crystal & case & functional & remark & result \\
\hline
a CuInP2S6-type monolayer of AgScP2S6 & relaxed from a polar start, dipole pointing up & DFT (r2SCAN) & not checked against measurements; it has no polar well & lattice constant 6.193 Å; thickness between its outer atomic planes 3.33 Å; electrostatic potential step (vacuum above minus below) 0.000 V \\
first transition state in the aqueous oxidation of the Si-Si bond of SiH2-Si on an edge of a ten-atom cage cut from silicon and capped with H, as on a (100) face (a cluster model of silicon) by H2O2 with NH3 & 3 further explicit waters, etchant at 1 mol/L, its parts already together, multistep oxidation; at this point: Si-O forms & B3LYP-D4/C-PCM & - & Si-Si distance (bond to the leaving group) 2.402 Å; magnitude of the imaginary frequency 103 cm-1; Si-O distance (forming bond) 2.352 Å; angle between the forming bond and the bond to the leaving group 175 degrees \\